Computed values

NiPt$_{5}$ (space group #123); hybrid DFT (HSE06) (remark: doubtful); cell volume per atom 14.7 Å3/atom